Within PBEsol, VFeCoAu (Pmmm) (remark: doubtful) is found to have a Voigt-Reuss-Hill Poisson ratio ν_VRH of 0.243, a longitudinal sound velocity v_l (polycrystalline) of 5.509 km/s, a speed of sound (shear waves, polycrystal) of 3.209 km/s and a Debye temperature derived from elastic moduli of 456.9 K.